First-principles data

- AuInAg<sub>2</sub> in No. 123: r²SCAN volume 18.7 Å³/atom
- Cs2K2Na3LiTe4 in Fmm2: r²SCAN formation energy -1.21 eV/atom
- MgGeTeO<sub>6</sub> in No. 149: SevenNet-l3i5+D3(BJ) (machine-learned potential) lowest optical phonon at the zone centre (negative if imaginary) 140.7 cm⁻¹
- ordered ZrTiGe<sub>0.5</sub>Si<sub>0.5</sub> in No. 99, +1% equibiaxial strain in (001): r²SCAN density of states within about 0.2 eV of the Fermi level 0.833 states/eV per atom, energy relative to the unstrained cell 2.964 meV/atom, mean in-plane stress, positive in tension 2.591 GPa